Crystal  Symmetry  Case  Theory  Remark  Result
clean MgO(100) surface  -  C atom (bonded to 2 H, O and C) of intact adsorbed EtOH, coverage 0.71 × 10¹⁴ cm⁻²  r²SCAN+rVV10  -  d(C–H) 1.10 Å; d(C–O) 1.43 Å; bond distance R(C–C) 1.51 Å; vertical distance above the highest heavy atom of the adsorbate-free surface 3.1 Å
clean Rh(111) surface  -  C atom (bonded to H, O and 2 C) of intact adsorbed iPrOH, coverage 1.01 × 10¹⁴ cm⁻²  r²SCAN+rVV10  -  d(C–H) 1.11 Å; d(C–O) 1.46 Å; bond distance R(C–C) 1.51 Å; vertical distance above the highest heavy atom of the adsorbate-free surface 3.0 Å
clean Cu(111) surface  -  C atom (bonded to 3 H and C) of intact adsorbed Si(nPr)(OMe)3, coverage 0.67 × 10¹⁴ cm⁻²  r²SCAN+rVV10  -  d(C–H) 1.09 Å; bond distance R(C–C) 1.52 Å; vertical distance above the highest heavy atom of the adsorbate-free surface 4.1 Å
(101)-oriented α-cristobalite SiO₂ with a single-silanol surface concentration of 4.9 × 10¹⁴ cm⁻²  -  C atom (in C2H6InO3; bonded to 2 H, O and In) of the adsorbed product of the step O-InMe2* + O3 → O-InMe(CH2-OOOH)* (earlier: InMe3 binds at O-H and loses Me as CH4), coverage 0.61 × 10¹⁴ cm⁻²  r²SCAN+rVV10  the product may have lower forms  d(C–H) 1.09 Å; d(C–O) 1.43 Å; d(C–In) 2.17 Å; vertical distance above the highest heavy atom of the adsorbate-free surface 2.2 Å
amorphous InGaZnO₄ with a surface OH density of 6.9 nm⁻²  -  C atom (in C5HF6O2; bonded to H and 2 C) of reacted hexafluoroacetylacetone (enol) (split into C5HF6O2 (on Ga) and H (on O)), coverage 0.86 × 10¹⁴ cm⁻²  r²SCAN+rVV10  one small patch, and a learned potential made the glass; the surface is metastable, as it has a lower form; other products may be lower  d(C–H) 1.08 Å; minimum bond distance r_min(C–C) 1.38 Å; d_max(C–C) 1.41 Å; vertical distance above the highest heavy atom of the adsorbate-free surface 1.7 Å
clean C54-TiSi₂(001)  -  C atom (bonded to H and 2 C; one of 4 alike) of intact adsorbed RuCp2, coverage 0.64 × 10¹⁴ cm⁻²  r²SCAN+rVV10  the thin slab distorts; the surface is metastable, as it has a lower form; partly dissociated, with a bond stretched by over 18%  d(C–H) 1.08 Å; minimum bond distance r_min(C–C) 1.36 Å; d_max(C–C) 1.45 Å; vertical distance above the highest heavy atom of the adsorbate-free surface 4.4 Å
Mo(110) surface with a 1/2 ML (2×1) oxygen overlayer in threefold sites  -  C atom (in C6H6Mo; bonded to H, 2 C and Mo; one of 6 alike) of reacted Mo(C6H6)2 (split into C6H6Mo (on Mo and O) and C6H6 (with no bond to the surface)), coverage 0.89 × 10¹⁴ cm⁻²  r²SCAN+rVV10  other products may be lower  d(C–H) 1.08 Å; minimum bond distance r_min(C–C) 1.41 Å; d_max(C–C) 1.42 Å; d(C–Mo) 2.29 Å; vertical distance above the highest heavy atom of the adsorbate-free surface 2.5 Å
amorphous HfO2 with 6.7 OH per nm²  -  C atom (bonded to H, O and 2 C) of intact adsorbed iPrOH, coverage 0.84 per nm²  r²SCAN+rVV10  one small patch, and a learned potential made the glass  d(C–H) 1.10 Å; d(C–O) 1.45 Å; bond distance R(C–C) 1.51 Å; vertical distance above the highest heavy atom of the adsorbate-free surface -1.1 Å
Si(100)-(2×1) with the dangling bond of every dimer atom saturated by one H  -  C atom (in CH3Zn; bonded to 3 H and Zn) of reacted ZnMe2 (split into CH3Zn (on Si) and CH3 (on Si)), coverage 0.85 × 10¹⁴ cm⁻²  r²SCAN+rVV10  other products may be lower  d(C–H) 1.09 Å; d(C–Zn) 1.93 Å; vertical distance above the highest heavy atom of the adsorbate-free surface 4.2 Å
amorphous Al₂O₃ with a surface OH density of 7.2 nm⁻²  -  C atom (bonded to 3 H and Al) of intact adsorbed AlMeCl2, coverage 0.90 × 10¹⁴ cm⁻²  r²SCAN+rVV10  one small patch, and a learned potential made the glass; the surface is metastable, as it has a lower form  d(C–H) 1.09 Å; d(C–Al) 1.93 Å; vertical distance above the highest heavy atom of the adsorbate-free surface 2.6 Å
(1̄11)-oriented monoclinic ZrO₂ after surface hydroxylation (4.5 × 10¹⁴ OH/cm² in bridging sites)  -  C atom (bonded to H, N and C; one of 2 alike) of intact adsorbed pyridine, coverage 0.75 × 10¹⁴ cm⁻²  r²SCAN+rVV10  -  d(C–H) 1.08 Å; d(C–N) 1.34 Å; bond distance R(C–C) 1.39 Å; vertical distance above the highest heavy atom of the adsorbate-free surface 1.6 Å
0.25 ML O(hcp)/Ru(0001)-(2×2)  -  C atom (bonded to H and 2 N) of intact adsorbed imidazole, coverage 0.99 × 10¹⁴ cm⁻²  r²SCAN+rVV10  -  d(C–H) 1.08 Å; minimum bond distance r_min(C–N) 1.33 Å; longest C–N bond 1.34 Å; vertical distance above the highest heavy atom of the adsorbate-free surface 1.7 Å
β-Si₃N₄(0001) (6.0 NH₂/nm², 6.0 NH/nm²)  -  C atom (in C7H14HfN3; bonded to H, 2 C and Hf; one of 5 alike) of the adsorbed product of the step N-Hf(C5H5)(NMe2)2* + N2H4 → N-Hf(C5H5)(NMe2)(NHNH2)* + HNMe2 (earlier: HfCp(NMe2)3 binds at N-H and loses NMe2 as HNMe2), coverage 0.67 × 10¹⁴ cm⁻²  r²SCAN+rVV10  the product may have lower forms  d(C–H) 1.08 Å; bond distance R(C–C) 1.42 Å; d(C–Hf) 2.49 Å; vertical distance above the highest heavy atom of the adsorbate-free surface 4.0 Å
HfZrO4  Pc  C on O's site next to interstitial H, polar orthorhombic phase, Hf and Zr in alternate (001) planes, charge -1, at a 4-fold site of O, C1 symmetry  HSE06 at r²SCAN's lattice  -  length of the defect's C-H bond 1.099 Å
clean GaAs(110) surface  -  C atom (bonded to 2 H, O and C) of intact adsorbed EtOH, coverage 0.74 × 10¹⁴ cm⁻²  r²SCAN+rVV10  -  d(C–H) 1.09 Å; d(C–O) 1.45 Å; bond distance R(C–C) 1.51 Å; vertical distance above the highest heavy atom of the adsorbate-free surface 2.4 Å
TiN(111) covered by 2/3 ML O + 1/3 ML OH, both on the N sites that continue the bulk lattice  -  C atom (in C6H18HfN3; bonded to 3 H and N; one of 6 alike) of the adsorbed product of the step O-H* + Hf(NMe2)4 → O-Hf(NMe2)3* + HNMe2, coverage 1.08 × 10¹⁴ cm⁻²  r²SCAN+rVV10  an idealized termination; the product may have lower forms  d(C–H) 1.10 Å; d(C–N) 1.45 Å; vertical distance above the highest heavy atom of the adsorbate-free surface 2.7 Å